Calculated properties

According to a mean-field microkinetic model on RPBE//rev-vdW-DF2 (worse than guessing on published processes), thermal ALD of TiSi on Si-terminated TiSi(210) (axes b < c < a) from Ti(C6H6)2, then SiH2Cl2 (doses: 10 Pa for 2 s then 100 Pa for 10 s, with 5 s purges) (remark: this model missed its lab check; the model has no sink for the precursor's carbon, so any that stays limits growth; some by-products' volatility is assumed; no growth of TiSi; that may be false, as this functional puts deposition too far uphill) has a net GPC (Si, 400 °C) of 0.00 atoms/nm² and a net GPC (Ti, 400 °C) of 0.00 atoms/nm².

At the level of a mean-field microkinetic model on rev-vdW-DF2 (worse than guessing on published processes), thermal ALD of TiSi2 on Si-terminated C49-TiSi2(021) (axes a < c < b) from Ti(CH3)2Cp2, then SiH4, then H2 (doses: 10 Pa for 2 s then 100 Pa for 10 s then 100 Pa for 10 s, with 5 s purges) (remark: this model missed its lab check; the model has no sink for the precursor's carbon, so any that stays limits growth; no growth of TiSi2, with solid SiC favoured; that may be false, as this functional puts deposition too far uphill) shows a net GPC (Si, 400 °C) of 0.015 atoms/nm² and a net GPC (Ti, 400 °C) of 0.0077 atoms/nm².

According to a mean-field microkinetic model on rev-vdW-DF2 (worse than guessing on published processes), Ti(C<sub>6</sub>H<sub>6</sub>)<sub>2</sub>/SiH<sub>4</sub>/H<sub>2</sub> thermal ALD of Ti<sub>5</sub>Si<sub>3</sub> (dosed in that order) on Si/Ti-terminated Ti<sub>5</sub>Si<sub>3</sub>(0001) (doses: 10 Pa for 2 s then 100 Pa for 10 s then 100 Pa for 10 s, with 5 s purges) (remark: this model missed its lab check; growth from the precursor alone may be false; the model has no sink for the precursor's carbon, so any that stays limits growth; no growth of Ti5Si3; that may be false, as this functional puts deposition too far uphill; not yet steady) has a net GPC (Si, 200 °C) of 0.050 atoms/nm² and a net GPC (Ti, 200 °C) of 0.024 atoms/nm².

At the level of a mean-field microkinetic model on rev-vdW-DF2 (worse than guessing on published processes), thermal ALD of ZrSi2 on Si-terminated ZrSi2(021) (axes c < a < b) from ZrCl4, then SiH3Cl (doses: 10 Pa for 2 s then 100 Pa for 10 s, with 5 s purges) (remark: this model missed its lab check; some by-products' volatility is assumed; whether it grows is reversed if a metal atom can join or leave the film with one halogen; saturation is unsure, as dense layers rebuild the surface; no growth of ZrSi2; that may be false, as this functional puts deposition too far uphill) shows a net GPC (Si, 400 °C) of 0.25 atoms/nm² and a net GPC (Zr, 400 °C) of 0.12 atoms/nm².